(0 0 1)-oriented orthorhombic NiNbSi surface (space group #62), 14.0 Å thick layer by vdW-DF-cx → work function Φ 3.93 eV
(11-20)-oriented trigonal Pd3Mg2Sb surface (space group #164), 9.1 Å thick layer by DFT-r2SCAN → density of electronic states g(E) within roughly 0.2 eV on either side of the Fermi level 0.328 states/eV per atom
Mg3ZrCu4 (space group R-3m) by BEEF-vdW → density of electronic states g(E) within roughly 0.4 eV on either side of the Fermi level 0.456 states/eV per atom
trigonal GeSi5C2 (space group #156), P atom occupying a C lattice site (next to 4 Si), 1-in-8 replacement by DFT-r2SCAN → density of electronic states g(E) within roughly 0.4 eV on either side of the Fermi level 0.170 states/eV per atom